DFT results

rev-vdW-DF2 run on the reaction ZrF4* + SiH3* → ZrF3* + SiH3F* on Si-terminated ZrSi2(021) (axes c < a < b) (remark: the saddle is only one stage's, and another may be higher; DFT didn't follow the whole path) finished: TS Zr···F distance (bond cleavage) = 2.12 angstrom, TS F···Si distance (bond formation) = 1.97 angstrom, transition-state imaginary-mode wavenumber with immobile slab atoms, sign dropped = 141 cm-1, net adsorbate charge at the transition state from Bader analysis = -0.19 e, ΔZPE‡ (forward) = -0.03 eV